Simulation summary

Compound & Symmetry & Case & Functional & Average nearest-neighbor distance ⟨d$_{NN}$⟩ [Å] & Distance between the top and bottom atomic planes of the slab [Å] & Shortest interatomic contact [Å] \\
\hline
AlAs$_2$Ga$_2$P (11$\bar{2}$0) & P3m1 & 4.0 Å film & PBE & 2.372 & 2.593 & 2.307 \\
BiGe$_2$SbTe$_5$ (010) & Cm & 9.3 Å film & PBE & 2.825 & 6.482 & 2.734 \\